DFT results

At the RPBE//rev-vdW-DF2 level, the surface reaction SiH(CH3)3_ads → Si(CH3)3_ads + H_ads on single-crystal Ru(0001) (remark: not checked against measurements) shows a reaction energy at infinite separation of the adsorbed species of -0.78 eV.
At the r2SCAN+rVV10 level, the reaction MoCl5 → MoCl4* + Cl* at a full inhibitor layer of hexafluoroacetylacetone (enol) (bound by Hhfac → C5HO2F6* + ½ H2; 2.6 per nm²) on bare molybdenum(110) (surface cell area 1.54 nm²) (remark: not checked against measurements) shows a reaction energy from the separated reactants to the adsorbed products of -1.34 eV.